DFT results

We ran PBEsol on Mn5FeC2 in Pmn2_1 and found that its average distance between Fe and its 2 nearest neighbours is 1.930 Å.
When the (110) surface of ScTi4Rh5 in P4/mmm (8.4 Å film) is calculated with HSE12s, the calculated energy gap is 0.00 eV.